We ran hybrid DFT (HSE06) on monoclinic AgCdGaTe3 in Cm and found that its lattice thermal conductivity along a at 300 K by the Boltzmann equation in HSE06 is 2.27 W/(m K), its lattice thermal conductivity along b at 300 K by the Boltzmann equation in HSE06 is 2.45 W/(m K), its lattice thermal conductivity along c at 300 K by the Boltzmann equation in HSE06 is 2.20 W/(m K), its free path beyond which half of the heat is carried at 300 K by the Boltzmann equation in HSE06 is 97.2 nm, its mean lattice thermal conductivity with one isotope of each element at 300 K by the Boltzmann equation in HSE06 is 2.30 W/(m K) and its share of the heat-carrying phonons' scattering that is by four-phonon collisions at 300 K by the Boltzmann equation in HSE06 is 21.0 %.
We ran DFT (r2SCAN) on cubic Co2AlSi in Fm-3m and found that its density is 6.65 g/cm³, its energy above competing phases is -3 meV/atom, its cohesive energy is 4.95 eV/atom and its states at Fermi level is 0.25 per eV per atom.
We ran strained cells' levels (r2SCAN, without spin-orbit coupling) on chalcopyrite AgAlS2 in I-42d (temperature: 600, bands: hse06, carriers: holes, doping: 19) and found that its holes' deformation potential is 1.3 eV.
We ran HSE06, on the structure from r2SCAN on CaIn2O4 in Fd-3m and found that its electronic permittivity in HSE06 is 3.52.
When hexagonal Sc4AsTe3 in P63/mmc is calculated with DFT (r2SCAN), the net moment is 0.0 μB/atom.
We ran DFT (r2SCAN) on tetragonal Li2Ca2Ta3O10 in I4/mmm and found that its spin polarisation of the current, negative for the minority spin is 0.00 %, its lowest plasma frequency of any direction is 0.19 eV, its highest plasma frequency of any direction is 3.09 eV, its resistivity times mean free path is 42.9 10⁻¹⁶ Ω m², its resistivity times mean free path, along the best axis is 29.0 10⁻¹⁶ Ω m² and its root-mean-square Fermi velocity is 4.33 10⁵ m/s.
When the (110) surface of TaZn2Al in P4/mmm is calculated with DFT (r2SCAN), the work function is 4.3 eV.
When monoclinic Li4Ni3Fe(PO4)4 in Pm is calculated with r2SCAN+U, the density is 3.81 g/cm³ and the energy above competing phases is 2 meV/atom.
When tetragonal ordered ScMg0.75Zn0.25 in P4/mmm is calculated with DFT (PBEsol), the volume is 21 Å³/atom.
We ran r2SCAN+rVV10 on rhombohedral Bi2TeS2 in R-3m and found that its computed band gap is 1.4 eV.
We ran Boltzmann equation in PET-OMAD, on a structure that the potential relaxed and DFT didn't on rhombohedral AlSiTe in R-3m (temperature: 300) and found that its mean lattice thermal conductivity at 300 K by the Boltzmann equation in a learned potential is 19.30 W/(m K), its lattice thermal conductivity in its best direction at 300 K by the Boltzmann equation in a learned potential is 27.94 W/(m K), its lattice thermal conductivity in its worst direction at 300 K by the Boltzmann equation in a learned potential is 2.01 W/(m K), its ratio of the best direction's lattice thermal conductivity to the worst's at 300 K by the Boltzmann equation in a learned potential is 13.89, its mean lattice thermal conductivity with one isotope of each element at 300 K by the Boltzmann equation in a learned potential is 22.21 W/(m K) and its mean width of the phonons, as a share of their frequency, at 300 K by the Boltzmann equation in a learned potential is 0.55 %.
We ran DFT (r2SCAN) on the (150) surface of YMg4Pd in Cmcm and found that its work function is 3.6 eV.
When triclinic LiYMo2O8(10-1) in P-1 is calculated with DFT (r2SCAN), the surface energy is 0.5 J/m2.
When orthorhombic Ta3B4 in Immm is calculated with DFT (r2SCAN), the density is 13.47 g/cm³, the energy above competing phases is 0 meV/atom and the states at Fermi level is 0.24 per eV per atom. In experiments on Ta3B4 (Immm), the density is 13.5 g/cm³ (D7b, orthorhombic).
We ran DFT (r2SCAN) on the (210) surface of V3BO6 in Pnma and found that its work function is 4.4 eV.
We ran G0W0 with spin-orbit coupling on hexagonal ordered GaSe0.75S0.25 in P63mc and found that its computed band gap is 2.4 eV.